DFT results

crichtonite-type BaMn3Ti18O38 by r2SCAN+U => shear modulus of elasticity 84 GPa, elastic modulus (E) 218 GPa
orthorhombic TcRu2 [Cmcm, no. 63] by r2SCAN => shear modulus of elasticity 200 GPa, elastic modulus (E) 501 GPa
monoclinic Tb3RhGe3 [C2/m, no. 12] by r2SCAN => shear modulus of elasticity 57 GPa, elastic modulus (E) 143 GPa
Nb5Sb4 [I4/m] by PBEsol => shear modulus of elasticity 61 GPa, elastic modulus (E) 155 GPa
monoclinic SnW2O8 [P2/c, no. 13] by r2SCAN => shear modulus of elasticity 60 GPa, elastic modulus (E) 153 GPa
rhombohedral CaSb2Te4 [R-3m, no. 166] by r2SCAN+rVV10 => shear modulus of elasticity 20 GPa, elastic modulus (E) 50 GPa
tetragonal Y3As2Te [I4/mmm, no. 139] by r2SCAN => shear modulus of elasticity 50 GPa, elastic modulus (E) 123 GPa
orthorhombic Hg2ZnTe3 [Imm2, no. 44] by r2SCAN+rVV10 => shear modulus of elasticity 16 GPa, elastic modulus (E) 44 GPa